Ba2AuCuAs2 in P-6m2, (11-20) surface, 4.4 Å film
functional: HSE06
ionization potential: 3.39 eV

ZnTi8Sb2 (100) surface in C2/m, film thickness 13.5 Å
functional: HSE06
density of states N(E) averaged over approximately E_F ± 0.2 eV: 0.526 states/eV per atom

AlGa6YN8 in P-42m, Al_{Ga}^× (site 2 of 3), 32-atom simulation cell
functional: HSE06
theoretical widest band gap in the vicinity of the Fermi level: 3.122 eV
theoretical HOMO-LUMO gap: 3.122 eV

NbHfVC3 in P3m1
functional: r2SCAN+rVV10+SOC
density of states N(E) averaged over approximately E_F ± 0.2 eV: 0.276 states/eV per atom